Computed values

Calculations on I4/mcm CuAl2(211) on Pm-3m HoHg(100) with r2SCAN+rVV10 yield an ideal work of separation of 2.88 J m-2, a shortest interfacial contact distance of 2.74 Å and a work function difference (film minus the substrate) of 0.85 eV. With r²SCAN, we obtain for Se_Si at the C49-TiSi2(021)/Si(110) interface (1.19 × 10¹⁴ atoms per square centimeter) (remark: another sort of site lies lower; the contact is strongly strained; an idealized interface; this method failed its lab check) an energy on the substitutional site in the interior of Si relative to the main interface site of 2.16 eV, a relative energy when substituting for Si in the 5th Si atomic layer (main interface site = 0) of 2.09 eV, a substitutional impurity energy in the third atomic plane of silicon, referenced to the principal interface site of 1.40 eV, a relative energy when substituting for Si in the first Si atomic layer (main interface site = 0) of 0.00 eV, an energy change on moving from the main interface site to an interstitial site in the interface of -0.56 eV and a ΔE(X_Si, layer 2 of C49-TiSi2), referenced to the main interface site of 0.17 eV. With r²SCAN, we obtain for amorphous Mg0.6Hf0.4O1.4 on SiGe (remark: a learned potential made the glass; this method failed its lab check) a ρ (insulator) of 6.130 g cm⁻³ and an ion-clamped dielectric constant of the insulator of 3.437. Calculations on amorphous Hf0.7Mg0.3O1.7 on 4H-SiC with r²SCAN (remark: a learned potential made the glass) yield a ρ (insulator) of 8.001 g cm⁻³ and an ion-clamped dielectric constant of the insulator of 3.912. With r2SCAN+rVV10 with HSE06 band edges, we obtain for R-3m Pt3Te4(0001) on Pnma Sr2Sn(101) (remark: this method failed a lab check: a barrier's change between two metals on one substrate) an n-type Schottky barrier of 0.30 eV and a p-type Schottky barrier of 0.22 eV. Calculations on a Pd2B contact to diamond(100) with r²SCAN yield an interface energy E_int of 4.20 J m-2. With a dielectric-dependent hybrid + SOC, we obtain for the BiYO3/BaZr0.75Hf0.25O3 interface, pseudomorphic on BaZr0.75Hf0.25O3(001) a barrier height for holes going from the first layer to the second layer of 1.185 eV, a calculated band gap Eg of the first layer of 3.630 eV and a calculated band gap Eg of the second layer of 5.263 eV. With r2SCAN+rVV10, we obtain for Re(0001) on top of Li-terminated LiAlO2(101) (remark: this method failed a lab check: a work of adhesion's change between two substrates) an ideal work of separation of 0.84 J m-2, an effective work of adhesion min(W_sep, 2γ_metal) of 0.84 J m-2 and a Young's contact angle of 138 deg. Calculations on P-6m2 ZrTe(10-11) on P63/mmc BaNiO3(10-10) with r2SCAN+rVV10 (remark: this method failed a lab check: work of separation) yield an ideal work of separation of 2.82 J m-2. Calculations on crystalline Mg3Mo on an amorphous ZrO2 substrate with r2SCAN with HSE06 band edges (remark: a learned potential made the glass; doubtful) yield a p-type Schottky barrier of 4.291 eV. With r2SCAN+rVV10, we obtain for VSe2/single-layer MoS2 an unrelaxed work of adhesion of 0.298 J m-2, an interfacial spacing of 3.396 Å, a contact work function of 5.225 eV and a vacuum level change (sheet-covered minus bare surface) of -0.018 eV. With r2SCAN+rVV10, we obtain for the Nb5B6(010) (Cmmm)/Mo3B2(100) (P4/mbm) interface an ideal work of separation of 5.80 J m-2, a shortest interfacial contact distance of 2.48 Å and a work function difference (film minus the substrate) of 0.73 eV. With r2SCAN+rVV10, we obtain for Sn(100) on Ta-ended Ta2B(001) (CuAl2 structure) an ideal work of separation of 2.91 J m-2, an effective work of adhesion min(W_sep, 2γ_metal) of 1.19 J m-2, a Young's contact angle of 0 deg and an interfacial separation of 2.29 Å. Calculations on amorphous SiO2/largely crystalline HfO2 with a mixed oxide layer of 75% Ge and 25% Nb with r2SCAN with HSE06's opening (remark: a learned potential made the glass) yield a calculated band gap Eg of the slab of 4.479 eV. With r2SCAN with HSE06 band edges, we obtain for a LaB6 contact to diamond(110) (remark: this method failed its lab check) an n-type Schottky barrier of 4.33 eV and a p-type Schottky barrier of 0.96 eV. Calculations on the BaS(100) (Fm-3m)/ScAlN2(010) (Pmc21) [wurtzite (10-10)] interface with r2SCAN+rVV10 with HSE06 band edges yield a barrier height for holes going from the film to the substrate of -0.78 eV and a barrier height for electrons going from the substrate to the film of -1.93 eV.